First-principles data

1. ScAl7N8 (Cm), Ce on Al's site, an ordered alloy, on the 2a site with 4 N neighbours at a mean 1.91 Å: HSE06 minimum Ce–N interatomic distance in charge state +1 2.13 Å, Ce displacement from the ideal lattice site, charge state +1 0.05 Å, minimum Ce–N interatomic distance in charge state 0 2.22 Å, Ce displacement from the ideal lattice site, charge state 0 0.02 Å, minimum Ce–N interatomic distance in charge state -1 2.28 Å, Ce displacement from the ideal lattice site, charge state -1 0.15 Å